r2SCAN+rVV10 run on freestanding (100)-oriented rutile GeO₂ (P42/mnm) film 6 cation layers thick, 2×2 surface unit cell, area 51 Å², H₂O adsorbed on both sides, 3 on each (remark: not checked against measurements) finished: avg. bond length (cation layer no. 1 from the surface, top/bottom avg.) = 1.890 Å, avg. bond length (cation layer no. 2 from the surface, top/bottom avg.) = 1.887 Å, avg. bond length (cation layer no. 3 from the surface, top/bottom avg.) = 1.888 Å
r2SCAN+rVV10 run on a free-standing (0001) film of 6 cation layers cut from wurtzite (P63mc) ZnO, 2×2 cell, with 4 × (NH2⁻ added on the positive face and H⁺ added on the negative face) per 36 Å² cell (remark: not checked against measurements) finished: average bond distance in metal layer 1 counting from the positively polarised surface = 1.956 Å, average bond distance in metal layer 2 counting from the positively polarised surface = 1.980 Å, average bond distance in metal layer 3 counting from the positively polarised surface = 1.971 Å, average bond distance in metal layer 4 counting from the positively polarised surface = 1.971 Å, average bond distance in metal layer 5 counting from the positively polarised surface = 1.972 Å, average bond distance in metal layer 6 counting from the positively polarised surface = 2.015 Å
r2SCAN+rVV10 run on a free-standing (101) film of 8 cation layers cut from polar orthorhombic (Pca21) Hf0.5Zr0.5O2, polar axis c, Hf and Zr in alternate planes, with 1 × (3 O replaced by 2 N) on each face per 37 Å² cell, faces named by its polarization as cut (remark: not checked against measurements; the film left that phase as it relaxed, and what it became depends on the search) finished: average bond distance in metal layer 1 counting from the positively polarised surface = 2.057 Å, average bond distance in metal layer 2 counting from the positively polarised surface = 2.149 Å, average bond distance in metal layer 3 counting from the positively polarised surface = 2.137 Å, average bond distance in metal layer 4 counting from the positively polarised surface = 2.104 Å, average bond distance in metal layer 5 counting from the positively polarised surface = 2.107 Å, average bond distance in metal layer 6 counting from the positively polarised surface = 2.139 Å